zinc-blende GaAs, chromium substitutional on gallium, charge -1, spin 2, about Cs symmetry, nucleus: As with 3 Ga at 2.41 to 2.44 Å and 1 Cr at 2.49 Å, 2.49 Å from the atom with the most spin, mean of 2 alike
functional: hybrid DFT (HSE06)
remark: the isotropic part lacks core polarization; in a test radical the isotropic part was over 25% off the all-electron value
arsenic-75 hyperfine tensor eigenvalue with the smallest absolute value: -21.8 MHz
intermediate-magnitude principal value of the ⁷⁵As hyperfine tensor: -22.6 MHz
arsenic-75 hyperfine tensor eigenvalue with the largest absolute value: -34.2 MHz